DFT results

When Mn3Pt12Cu in P4/mmm is calculated with SevenNet-0 (machine-learned potential), the volume is 15.2 Å³ per atom. When ordered Ge0.9Sn0.1 in I-4 ((001) biaxial strain, ε = +1.6%) is calculated with GFN1-xTB (tight binding), the volume is 25.3 Å³ per atom. We ran hybrid DFT (HSE06) on TlYbBr3 in Pm-3m (remark: 4f levels left out) and found that its calculated smallest direct gap is 4.780 eV, its shear modulus (Hill average) is 11.34 GPa, its Young's modulus (Hill average) is 29.34 GPa, its elastic constant C11 is 54.60 GPa, its elastic constant C12 is 8.25 GPa and its elastic constant C44 is 6.72 GPa. When 2Ha-TaSe2 (-3% uniaxial deformation along [11-20]) is calculated with LDA (VWN), the density of states within about 0.2 eV of the Fermi level is 0.814 states/eV per atom. We ran mBJ on β-SnSe in Cmcm (-1% uniaxial strain along [001]) and found that its electron effective mass is 0.21 electron masses. When VCu in Pm-3m (using the VRu cell parameters) is calculated with HSE12, the bulk modulus is 150 GPa. When LiCN in Pnma is calculated with r2SCAN0, the calculated smallest direct gap is 8.453 eV. When CuSn in I4/mmm is calculated with BEEF-vdW, the density of states within about 0.2 eV of the Fermi level is 0.352 states/eV per atom and the mean Fermi velocity is 10.31 10⁵ m/s. When Mg2In2S3Te2 in P-3m1 is calculated with BEEF-vdW, the volume is 28.1 Å³ per atom. We ran SCAN+rVV10 on CsRbNa2SeS in Amm2 (remark: doubtful: it includes the strain energy of another functional's geometry) and found that its energy relative to the Imm2 order is -1.170 meV/atom. When ScPO4 in P6222 is calculated with MACE-MPA-0 (machine-learned potential) (remark: without LO-TO splitting), the highest zone-center phonon is 1126 cm⁻¹. When NbMo2C2 in R-3m is calculated with hybrid DFT (HSE06), the density of states within about 0.2 eV of the Fermi level is 0.391 states/eV per atom.